DFT results

formula  symmetry  method  formation energy [eV/atom]
FeAl<sub>2</sub>Si  P6<sub>3</sub>/mmc  PET-OMat-S (machine-learned potential)  -0.37
ordered PbS<sub>0.5</sub>SeTe<sub>0.5</sub>  P3m1  SCAN+rVV10  -0.12